| Formula | Symmetry | Functional | Remark | E_f [eV/atom] |
|---|---|---|---|---|
| BN3Sc2 | C2/m, #12 | r²SCAN+D3(BJ)-ATM | - | -1.21 |
| BeAg2SiS4 | I-4 | DFT (r2SCAN) | - | -0.68 |
| As3Ba4PZn2 | Cm, #8 | MACE-MPA-0 (machine-learned potential) | - | -0.93 |
| K3AgBr2 | I4/mmm | DFT (r2SCAN) | - | -1.30 |
| L21 HfPd2Sn | - | vdW-DF3-opt2 | - | -0.71 |
| Ba3SnTi2O9 | P-3m1 | DFT (PBEsol) | - | -2.92 |
| Cu3In | I4/mmm, #139 | hybrid DFT (HSE06) | - | -0.04 |
| Ag2HgPbS2SeTe | P1, #1 | MACE-MPA-0 (machine-learned potential) | - | -0.12 |
| Al4CaCuGe2 | R-3m, #166 | DFT (PBEsol) | - | -0.33 |
| GeO8Si2Sn | P2/m, #10 | SOGGA | - | -2.20 |
| AgO2Sr | P4/mmm, #123 | SCAN | - | -1.74 |
| S3Se3Sn2Ti | P3m1, #156 | HSE06+D3(BJ) | - | -0.80 |
| MgHgSi2As4 | I-4 | AM05 | - | -0.15 |
| AlAu2InPd8 | P-1, #2 | DFT (r2SCAN) | - | -0.40 |
| Mg2Pb4SSe4Te | C2/m, #12 | r²SCAN+rVV10 | - | -0.85 |
| Al3Rh | P63/mmc, #194 | DFT (r2SCAN) | - | -0.70 |
| V3ReW2P6 | P-31m | DFT (PBEsol) | - | -0.70 |
| Ag3TaSe4 | P-43m | AM05 | - | -0.41 |
| Hf4NiZn | Cmmm | MACE-MPA-0 (machine-learned potential) | - | -0.22 |
| CdZnPb2Sb4 | I-4 | r²SCAN+SOC | doubtful: it includes the strain energy of another functional's geometry | -0.01 |
| Cl4H2KRb | I422, #97 | DFT (r2SCAN) | - | -1.44 |
| AgBa2CuP2 | P-6m2, #187 | DFT (PBEsol) | - | -0.76 |
| YRh2Zn3 | P6/mmm | DFT-LDA | - | -0.54 |
| AgS4ScTi | Imma, #74 | PET-OMAD-S (machine-learned potential) | - | -1.31 |
| AsIn4N3 | P3m1, #156 | DFT (r2SCAN) | - | 0.00 |
| BaCdCu2P2 | P-3m1, #164 | DFT (r2SCAN) | - | -0.49 |
| BaS3Sn2 | C2/c, #15 | DFT (PBEsol) | - | -1.00 |
| Mo3NiTa2 | R-3m, #166 | MACE-MPA-0 (machine-learned potential) | - | -0.01 |
| Co2SiSn2 | P-3m1, #164 | WC | - | -0.16 |
| CN3V4 | Pmm2, #25 | DFT (PBEsol) | - | -1.08 |
| In2Ga4AlP7 | Imm2 | DFT (r2SCAN) | - | -0.49 |
| Ir3Ru | Pmmm, #47 | TM | - | -0.03 |